Computed values

1. Ti3Nb2C2N3 (I4/mmm), B substituting for N (next to 2 Nb and 4 Ti), 1 in 15: HSE06 (remark: doubtful: it includes the strain energy of another functional's geometry) substitution energy 1.32 eV
2. trigonal CdPb₂SeTe₂ (P3̄m1, No. 164), As_Te, 1 of 8 replaced: r2SCAN-L (remark: doubtful: it includes the strain energy of another functional's geometry) substitution energy 1.48 eV
3. tetragonal Mo₃WNb₄ (P4/mmm, No. 123), Mn_Mo (site 1 of 2), 1 of 12 replaced: HSE06 substitution energy 1.82 eV
4. ZrAu2Al (Fm-3m), Hf substituting for Zr, 1 in 8: HSE06 substitution energy 0.21 eV
5. CdSnPAs (P1), S substituting for P, 1 in 10: r2SCAN (remark: doubtful) substitution energy -0.05 eV
6. tetragonal Ni₉NbSi₂ (P4/mmm, No. 123), Ag_Ni (site 1 of 4), 1 of 36 replaced: PBEsol substitution energy 2.26 eV
7. cubic Fe₁₁Si₅ (Pm3̄m, No. 221), Mn_Fe (next to 3 Fe and 5 Si), 1 of 22 replaced: HSE06 (remark: doubtful: it includes the strain energy of another functional's geometry) substitution energy 0.50 eV
8. α-potassium octahydrotriborate, Al_B (4-fold site), 1 of 12 replaced: PBEsol substitution energy 0.77 eV
9. orthorhombic Ba₂As (Pnma, No. 62), Si_As, 1 of 8 replaced: PET-MAD-S 1.6 (machine-learned potential) substitution energy 1.65 eV
10. trigonal Al₃In₃P₂As₄ (P3m1, No. 156), Si_P (next to 4 Al), 1 of 6 replaced: BEEF-vdW (remark: doubtful: it includes the strain energy of another functional's geometry) substitution energy 1.92 eV
11. orthorhombic ZnYCsTe₃ (Cmcm, No. 63), Ca_Y, 1 of 6 replaced: HSE06 (remark: doubtful: it includes the strain energy of another functional's geometry) substitution energy 1.67 eV
12. monoclinic AlGa₂N₃ (Pm, No. 6), Hg_Al (site 2 of 2), 1 of 8 replaced: r2SCAN+rVV10 substitution energy 7.33 eV
13. SrLa3Ti4O12 (Pmm2), N substituting for O (site 2 of 6), 1 in 24: r2SCAN substitution energy 2.46 eV
14. orthorhombic PbCuYS₃ (Pnma, No. 62), Bi_Pb, 1 of 8 replaced: r2SCAN substitution energy 1.86 eV
15. rhombohedral BiRhMg₂O₆ (R3, No. 146), Co_Rh, 1 of 4 replaced: HSE06 (remark: doubtful: it includes the strain energy of another functional's geometry) substitution energy -0.39 eV
16. rhombohedral AgRhF₆ (R3̄, No. 148), Au_Ag, 1 of 4 replaced: PET-OMat-S (machine-learned potential) substitution energy 1.32 eV